First-principles data

Task: estimate the PW6B95-D3(BJ)//ωB97X-D3(BJ) result for the gas-phase ligand exchange Ti(CH3CH(CH3)O)4 + Si2H6 → TiH(CH3CH(CH3)O)3 + CH3CH(CH3)OSiH2SiH3 (remark: not checked against measurements; the saddle lies below the separated products).
Answer: activation enthalpy at 298 K (from separated reactants, singlet path) 36.3 kJ/mol

Q: What does HSE06 on r2SCAN+rVV10 geometries give for wurtzite AlN:Mg,Zr (25 cation% Mg, 25 cation% Zr, substituted as whole cation columns along c) (mechanically free, Al24Mg12Zr12N48 cell, homogeneous polarity inversion along the layered hexagonal pathway)?
A: The computed band gap (at the transition state) is 2.67 eV.

Task: estimate the HSE result for a Mg substitutional paired with an Al substitutional (Mg_C–Al_C) in diamond (C) (charge 0, spin 1/2, about Cs symmetry, nucleus: C with 4 C at 1.53 to 1.55 Å, 2.43 Å from the atom with the most spin, mean of 4 alike).
Answer: principal ¹³C hyperfine value (smallest in size) 7.72 MHz, principal ¹³C hyperfine value (middle in size) 7.83 MHz, principal ¹³C hyperfine value (largest in size) 17.1 MHz and core-polarization part of the isotropic ¹³C hyperfine coupling -3.09 MHz

Task: estimate the r²SCAN result for Si at the bcc W Σ13 (431)[-111] symmetric tilt boundary (solute on the W site 0.6 Å away from the interface plane, boundary area of 1.02 nm² per solute atom) (remark: this method missed its lab check).
Answer: segregation energy from a substitutional site in bulk W (negative if bound) -1.21 eV

Q: What does HSE06 on r2SCAN+rVV10 geometries give for cubic rocksalt (B1) AlN with calcium and tin substituting 8.33% and 8.33% of the cations, respectively (relaxed lattice parameters and positions (zero stress), one Al40Ca4Sn4N48 SQS, no configurational averaging) (remark: this method missed its lab check)?
A: The computed band gap (counting any defect levels) is 4.53 eV.

Task: estimate the harmonic transition-state theory on r2SCAN+rVV10//rev-vdW-DF2 result for the reaction Ru(acac)3* → Ru(acac)2* + acac* on Ru(0001) precovered with 5.7 NH per nm² (1.59 nm² cell, acac: acetylacetonate) (remark: the same calculation in rev-vdW-DF2 missed its lab check on clean surfaces' barriers; the barrier may be far too high, as the path may not begin at the reactant's lowest pose; DFT didn't follow the whole path; may be too fast, as any rise to the separated fragments isn't counted).
Answer: log10 of the forward rate constant in s⁻¹ (200 °C) 2.7, log10 of the forward rate constant in s⁻¹ (300 °C) 4.4 and log10 of the forward rate constant in s⁻¹ (400 °C) 5.5

Q: What does r2SCAN on HSE06 geometries give for Hf on Al's site next to Zr on Al's site in α-Al2O3 in R-3c (charge -1, spin 1/2, about C1 symmetry, nucleus: Zr with 6 O at 2.08 to 2.23 Å, part of the defect and with the most spin) (remark: hardly checked against measurements for such a metal; the orbital term is left out, and may be large; the isotropic part lacks core polarization; in a test radical the isotropic part was over 25% off the all-electron value)?
A: The axial ⁹¹Zr hyperfine coupling b (A∥ = a + 2b) is 11.0 MHz.

Task: estimate the ωB97X-D3(BJ) result for the homogeneous gas-phase protolytic reaction between AlH(CH3)2 and H2O2 producing AlH(CH3)(OOH) and CH4.
Answer: activation entropy at 298 K and 1 bar (from separated reactants, singlet path) -165.7 J/(mol K) and zero-point contribution to the activation enthalpy (from separated reactants, singlet path) -1.5 kJ/mol

Q: What does HSE give for a Pt atom occupying an Al lattice site (Pt_Al) in wurtzite AlN (charge 0, spin 3/2, about C3v symmetry, nucleus: N with 4 Al at 1.88 to 1.90 Å, 4.8 Å from the atom with the most spin, mean of 9 alike)?
A: The principal ¹⁴N hyperfine value (smallest in size) is 0.48 MHz, the principal ¹⁴N hyperfine value (middle in size) is 0.49 MHz, the principal ¹⁴N hyperfine value (largest in size) is 1.24 MHz and the core-polarization part of the isotropic ¹⁴N hyperfine coupling is -0.20 MHz.

Task: estimate the r²SCAN result for a N atom occupying an O lattice site paired with an Al atom occupying a Si lattice site (N_O–Al_Si) in HfSiO4 in I41/amd (energetically preferred configuration in each charge state) (remark: the supercell may bias an open shell's anisotropy; not checked against measurements).
Answer: slope of the formation energy with tensile biaxial strain in the (001) plane (charge +3, Fermi level at the valence band top) -184 meV/%, slope of the formation energy with tensile strain under uniaxial stress along [100] (charge +3, Fermi level at the valence band top, minimum over orientations) -116 meV/% and slope of the formation energy with tensile strain under uniaxial stress along [100] (charge +3, Fermi level at the valence band top, maximum over orientations) -59 meV/%

Q: What does binary-encounter-Bethe (BEB) theory on G0W0 levels//ωB97X-D3(BJ) give for gaseous ScCl3(py) (name: trichloro(pyridine)scandium) (remark: not checked against measurements)?
A: The electron-impact ionization rate coefficient (Maxwellian electrons, kT = 2 eV) is 5.8e-16 m³/s, the electron-impact ionization rate coefficient (Maxwellian electrons, kT = 3 eV) is 5.3e-15 m³/s, the electron-impact ionization rate coefficient (Maxwellian electrons, kT = 5 eV) is 3.6e-14 m³/s and the electron-impact ionization rate coefficient (Maxwellian electrons, kT = 10 eV) is 1.9e-13 m³/s.

Q: What does HSE give for an O vacancy near the interface of Al2O3 on In-terminated InP(001) (0.1 Å into the amorphous Al2O3 from interface 1, the upper cation-terminated (001) face of InP against Al2O3, total charge 0, reaction: the O vacancy + H2 → 2 H on its cations) (remark: one path at one site in one model; the products have a lower arrangement; not checked against measurements)?
A: The energy of the final state relative to the neutral site alone and H2 in the gas is 0.67 eV.